Simulation summary

## tetragonal (P42/nmc) phase of HfO$_2$ with cation-site Al on 12.5% of cation sites and anion-site F on 6.25% of anion sites, stress-free, one quasi-random Hf28Al4O60F4 cell
r2SCAN results
remark: the same calculation in r2SCAN+rVV10 missed its lab check; a more distorted form of the stress-free polar phase is lower; the tetragonal cell is distorted, and is tetragonal only on average
E − E_Pca2_1: -15.9 meV per formula unit

## amorphous InGaZnO4 (cooled at 270 K/ps), In atom (bonded to 6 O; 3.59 Å from the defect) at an O vacancy holding one H (charge +1; as H on metal; the missing O was bonded to 2 In, 1 Ga and 1 Zn; nearest metals Ga at 1.8 Å, In at 2.2 Å, In at 2.3 Å, Zn at 2.4 Å and In at 3.6 Å)
LAK on r2SCAN geometries results
remark: such values missed their lab check, which had only other elements; a learned potential made the glass
¹¹⁵In quadrupolar coupling constant C_Q: 96 MHz

## amorphous In-Zn oxide (In:Zn = 1:1), O atom (bonded to 1 In and 2 Zn; 2.26 Å from the defect) at interstitial H (charge -1; as a hydroxyl; nearest metals In at 2.6 Å, In at 2.7 Å, In at 2.7 Å, Zn at 2.9 Å and Zn at 3.1 Å)
LAK on r2SCAN geometries results
remark: such values missed their lab check; a learned potential made the glass; metals trap two of the electrons, and in HSE06 such forms are almost never as stable as charge +1; includes a lasting rearrangement of the glass
¹⁷O C_Q: -2.95 MHz

## Pt3 cluster adsorbed on clean GaAs(110), lowest form found, including any reaction with the surface
rev-vdW-DF2 results
remark: the same calculation in r2SCAN+rVV10 missed its lab check; it reacts with the surface, and a lower structure may well be missing; the program warned about an electronic state
binding energy per atom relative to free atoms (positive = bound): 5.63 eV

## pristine Mo(110), Mo atom (in Cl3MoO; bonded to O and 3 Cl, and to 3 Mo of the surface) of the adsorbed product of the step MoOCl4 → MoOCl3* + Cl*, coverage 0.89 per nm²
RPBE ΔSCF on r2SCAN+rVV10 geometries results
remark: not checked against measurements; the product may have lower forms; less sure for a transition metal in a compound
Mo 3d5/2 CLS after adding the surface's pre-adsorption work function (ref. Mo bonded to O and 4 Cl in MoOCl$_4$ gas): -6.59 eV

## wurtzite GaN with Sc on 20.8% of the cation sites, stress-free, one quasi-random Ga38Sc10N48 cell, uniform polarization reversal through the layered hexagonal structure
LDA results
remark: not checked against measurements
barrier height for polarization switching: 289.1 meV per formula unit
total energy change on polarization reversal with the dopant configuration frozen: 0.7 meV per formula unit

## gaseous Mo(EtCp)(CO)(NO), name: carbonyl(ethylcyclopentadienyl)(nitrosyl)molybdenum
ωB97M-V//ωB97X-D3(BJ) results
ΔE$_{elec}$(triplet − singlet): 0.23 eV

## a-InGaZnO (In:Ga:Zn = 2:1:1), O atom (bonded to 2 In and 2 Zn; 2.64 Å from the defect) at an O vacancy holding one H (charge +1; as H on metal; the missing O was bonded to 2 In, 1 Ga and 1 Zn; nearest metals In at 2.1 Å, Zn at 2.2 Å, In at 2.2 Å, Ga at 2.5 Å and Zn at 3.0 Å)
r2SCAN results
remark: not checked against measurements; a learned potential made the glass; without the cell's charged background, about 0.2 eV higher per unit of positive charge; with the core hole its sign may differ
initial-state O 1s core-level shift (CLS) from the mean O binding energy in the defect-free film: -0.46 eV
initial-state O 1s core-level binding energy shift relative to the same atom in the defect-free structure: 0.19 eV

## elemental tantalum in Im$\bar{3}$m, no. 229, Si randomly substituted for Ta, 12.0 per 100 lattice sites
r2SCAN on PBEsol geometries results
rough proportion of the projected density of states (PDOS) at the Fermi energy due to tantalum: 100 %
rough proportion of the projected density of states (PDOS) at the Fermi energy due to silicon: 0.0 %

## gas-phase dissociative electron attachment e⁻ + SiMe3Cl → SiMe3 + Cl⁻
B2GP-PLYP-D3(BJ)//ωB97X-D3(BJ) results
remark: not checked against measurements
thermochemical threshold at 0 K: 1.49 eV

## product complex of the gas-phase protolysis MoF6 + (CH3)2NNH2 → Mo(CH3N(CH3)NH)F5 + HF, singlet
ωB97M-V//ωB97X-D3(BJ) results
remark: not checked against measurements
ΔH(298 K) relative to separated reactants: -97.4 kJ/mol

## gaseous Ta(NtBu), name: (tert-butylimido)tantalum
PBE0-D3(BJ)//ωB97X-D3(BJ) results
remark: not checked against measurements
first vertical ionization energy: 6.73 eV
vertical electron affinity (VEA): 0.45 eV
electron affinity (adiabatic): 0.55 eV
vertical detachment energy of the anion: 0.65 eV